{"compound": "monoclinic zirconium(IV) oxide", "space_group": "P21/c, No. 14", "system": "Cu substituting for Zr (Cu_Zr), net spin moment: 1 μB for charge -2, 0 μB for charge -3", "method": "DFT-HSE06", "mass-weighted atomic displacement between the relaxed -2 and -3 charge states [amu^½ Å]": 2.38, "largest shift in atomic position between the relaxed -2 and -3 charge states [Å]": 0.29}
{"compound": "single Co adatom on the Mo(110) surface whose outermost layer is one-quarter Sb", "method": "transition-state theory on RPBE with r2SCAN+rVV10's prefactor", "remark": "not checked against measurements; the adatom is metastable, as it's lower once it enters or rearranges the surface; functionals disagree on its spin; the added element's arrangement is assumed; the prefactor is assumed, and may be tenfold off", "surface exchange rate per path for the adatom at 25 °C [s⁻¹]": 1.7e+08, "surface exchange rate per path for the adatom at 100 °C [s⁻¹]": 1.1e+09, "surface exchange rate per path for the adatom at 250 °C [s⁻¹]": 9.9e+09, "surface exchange rate per path for the adatom at 400 °C [s⁻¹]": 3.3e+10}
{"compound": "rutile germanium(IV) oxide", "system": "Pd substituting for Ge (Pd_Ge), charge -1, spin 1/2, about C2h symmetry, nucleus: O with 2 Ge at 1.80 Å and 1 Pd at 2.08 Å, 2.08 Å from the atom with the most spin, mean of 2 alike", "method": "DFT-HSE06", "Fermi contact hyperfine coupling a_iso of ¹⁷O [MHz]": -141, "¹⁷O dipolar hyperfine coupling T (A∥ = a_iso + 2T) [MHz]": -16.5, "¹⁷O quadrupole coupling constant [MHz]": 7.61, "asymmetry parameter of the electric-field-gradient (EFG) tensor": 0.47, "integrated spin magnetization in the atom's Voronoi volume [electrons]": 0.103, "PAW-sphere s spin population of the atom [electrons]": 0.016}
{"compound": "bare TiO2 anatase (101) surface", "system": "surface Ti atom (bonded to 5 O, and to O of the adsorbate; 0.8 Å below the adsorbate-free surface's top heavy atom) beside adsorbed atomic O, at a coverage of 0.86/nm²", "method": "r2SCAN+rVV10", "Ti-O bond length (min) [Å]": 1.76, "longest Ti–O bond length [Å]": 2.01, "titanium–oxygen bond distance to the adsorbate [Å]": 2.01}
{"compound": "bixbyite diindium trioxide", "system": "Te substituting for O (Te_O), total magnetization (μB): 1 for q = +3, 0 for q = +2, metastable minimum for q = +2", "method": "DD-r2SCAN + one-dimensional multiphonon theory with HSE06 coupling", "remark": "it has rearranged away from the named sites; one charge is never the lowest (negative U); from an extrapolated curve; such values missed their lab check badly, and real capture can be far faster", "σn(T = 300 K) for direct multiphonon capture of an electron at a defect of charge +3 [cm²]": 9.4e-15}
{"compound": "Ti(N(CH3)2)2Cl adsorbed on Si/Ti-terminated C54-TiSi2(131) (axes a < b < c)", "method": "rev-vdW-DF2", "shortest interfacial Ti–Si bond, adsorbate Ti to surface Si [Å]": 2.61, "nearest-neighbor distance from adsorbate Ti to surface Ti [Å]": 3.04, "shortest interfacial N–Ti bond, adsorbate N to surface Ti [Å]": 2.10, "longest intra-adsorbate Ti-N bond length [Å]": 2.12, "longest intra-adsorbate C-N bond length [Å]": 1.49, "d_Ti–Cl of the adsorbed species [Å]": 2.27}
{"compound": "V_N + F near the Al2O3/GaN(0001) interface", "system": "6.2 Å deep in GaN, interface 2, N-face (000-1) GaN/Al2O3", "method": "HISS", "remark": "one site in one model; not checked against measurements", "E_pass (vs. F2 molecules, EF at GaN midgap, exothermic if negative) [eV]": -4.58, "passivation energy ΔE_pass with HF as precursor and 1/2 H2 as by-product (negative = exothermic), EF at midgap of GaN [eV]": -1.54}
{"compound": "wurtzite GaN", "space_group": "P63mc", "system": "Mg on Ga's site next to a vacancy of Ga, net spin 2 μB at charge -2 and 1 μB at charge -3", "method": "DFT-r2SCAN", "remark": "the pair isn't bound at some charges", "mass-weighted atomic displacement between the relaxed -2 and -3 charge states [amu^½ Å]": 1.49, "largest shift in atomic position between the relaxed -2 and -3 charge states [Å]": 0.10}
{"compound": "ordered Hf0.5Zr0.5O2", "space_group": "Pc, No. 7", "system": "complex of La substituting for Hf and interstitial H (La_Hf–H_i), polar orthorhombic phase, Hf and Zr in alternate (001) planes, charge -1, spin 1/2, about C1 symmetry, nucleus: O with 2 Zr at 2.11 to 2.30 Å and 2 Hf at 2.13 to 2.20 Å, 2.3 Å from the atom with the most spin", "method": "DFT-HSE06", "remark": "this charge is never the stable one", "¹⁷O HFC principal value Aii (lowest in magnitude) [MHz]": -3.61, "intermediate-magnitude principal value of the ¹⁷O hyperfine tensor [MHz]": -3.98, "largest-magnitude principal value of the ¹⁷O hyperfine tensor [MHz]": -13.3, "core-polarisation term of the isotropic ¹⁷O HFCC [MHz]": 1.66}
{"compound": "SnF4(001)", "system": "reaction Sn(OCH3)* + F* + Si(CH3)3(OCH3)(g) → Sn(OCH3)2* + SiF(CH3)3(g) at a top Sn atom (originally bonded to 6 F), 1.65 nm² cell", "method": "r2SCAN+rVV10", "remark": "not checked against measurements", "reaction energy for uptake of the ligand [eV]": -0.37}
{"compound": "thermal ALD of Ti5Si3 on Si/Ti-terminated Ti5Si3(0001) from Ti(N(CH3)2)2Cl2, then SiH2I2", "system": "doses: 10 Pa for 2 s then 100 Pa for 10 s, with 5 s purges", "method": "a mean-field microkinetic model on optB88-vdW//rev-vdW-DF2 (worse than guessing on published processes)", "remark": "this model missed its lab check; growth from the precursor alone may be false; the model has no sink for the precursor's carbon, so any that stays limits growth; some by-products' volatility is assumed; no growth of Ti5Si3; that may be false, as this functional puts deposition too far uphill", "net Si growth per cycle at 100 °C [atoms/nm²]": 0.00, "net Ti growth per cycle at 100 °C [atoms/nm²]": 0.00, "net Si growth per cycle at 200 °C [atoms/nm²]": 0.033, "net Ti growth per cycle at 200 °C [atoms/nm²]": 0.021}
{"compound": "free-standing (-111) slab of monoclinic (P21/c) Hf0.5Zr0.5O2 with 6 cation layers", "system": "Hf and Zr in alternate planes, with 2 H2O taken up on each face, doped with 1 Si for Hf per 44 Å² cell, dopants in the second cation layer at the face with the higher vacuum level before doping", "method": "LDA on r2SCAN+rVV10 geometries", "remark": "the same calculation in r2SCAN+rVV10 missed its lab check", "ΔE_seg of Si from the film centre (favourable if < 0) [eV per Si]": -0.463}
{"compound": "reactant complex of the gas-phase protolysis Pt(MeCp)(CH3)2(OH) + H2O → Pt(MeCp)(CH3)(OH)2 + CH4", "system": "singlet spin state", "method": "PW6B95-D3(BJ)//ωB97X-D3(BJ)", "remark": "not checked against measurements", "298 K enthalpy referenced to the isolated reactants [kJ/mol]": -38.8}
{"compound": "H-terminated (111) face of diamond, one H on every top C atom", "system": "ordered monolayer of the alkene C10H20 (C-H* + R-CH=CH2 → C-CH2CH2R*, R = octyl), 4.56 × 10¹⁴ molecules/cm², 1 per cell", "method": "rev-vdW-DF2", "number of gauche torsions along the tails, Ng [per cell]": 0, "mean number of adsorbate–substrate bonds [per molecule]": 1, "bond length from the molecule's C to the surface's C [Å]": 1.59}
{"compound": "alpha-Ga2O3", "space_group": "R-3c", "system": "As on O's site, charge +5, As relaxed off the site, like an interstitial beside a vacancy, no free-carrier scattering, 1e20 defects/cm³, averaged over directions", "method": "PBEsol (partly with r2SCAN force constants) + T-matrix and Boltzmann transport", "remark": "the same calculation in r2SCAN missed its lab check on dopants that give free carriers; the defect's scattering is probably a little low", "drop in κ_lat at T = 300 K [%]": 45, "additional thermal resistivity at 300 K [m K/kW]": 53}
{"compound": "wurtzite GaN co-doped with Ca (8.33% of cation sites) and Sn (8.33% of cation sites)", "system": "stress-free, one Ga40Ca4Sn4N48 SQS, homogeneous ferroelectric reversal along the path through the layered-hexagonal nonpolar reference", "method": "DFT-r2SCAN", "remark": "the same calculation in r2SCAN+rVV10 missed its lab check; real films switch at far lower fields", "Ec,int from the path's maximum slope, forward direction [MV/cm]": 36.1, "Ec,int from the path's maximum slope, backward direction [MV/cm]": 33.9}